Formula	Space group	Case	Method	Remark	Result	experiment
Ni2In-type MnCoGe	-	+2.4% equibiaxial strain in (10-10)	PET-OMat-S (machine-learned potential)	-	lowest zone-center optical phonon frequency (negative if imaginary) 72.66 cm^-1	-
CsCl-type PdAl	-	-	HSE06 hybrid DFT	doubtful: it includes the strain energy of another functional's geometry	formation enthalpy -1.05 eV atom⁻¹	PdAl (phase not stated): formation enthalpy = -39 kcal/mol (298 K)
Cs2VF4 (cesium vanadium fluoride)	#139	-	DFT-LDA	-	V/N 17.3 Å³ per atom	-
VFe4AlSi2 (vanadium iron aluminum silicide)	#166	-0.75% equibiaxial strain in (10-10)	HISS	-	V/N 10.2 Å³ per atom	-
intermetallic Zr2FePd	#123	-	r²SCAN+SOC	-	magnetic moment 0.23 Bohr magnetons per atom	-
Nb5C2N3	#187	-	OFR2	-	V/N 11.0 Å³ per atom	-
Sc3Al2N5 (scandium aluminum nitride)	#166	+3% equibiaxial strain in (0001)	HSE06 hybrid DFT	-	strain component in the direction normal to (0001) -1.043 %	-
MgTi4SnC2	P-6m2	-	r2SCAN meta-GGA	-	formation enthalpy -0.71 eV atom⁻¹	-
TiSi4C5	#82	+2.4% equibiaxial strain in (001)	revTPSS	-	V/N 11.1 Å³ per atom	-
intermetallic Zr4InAl	#187	-	HSE06 hybrid DFT	-	lowest zone-center optical phonon frequency (negative if imaginary) 86.22 cm^-1	-
intermetallic TiMo2Cr	#123	-	MS0	-	V/N 14.6 Å³ per atom	-
IrSbSe	#198	same cell size and shape as IrSbS	r2SCAN meta-GGA	-	⟨dNN⟩ 2.513 Å; mean bond length between the Se site and its 4 nearest neighbours 2.514 Å	-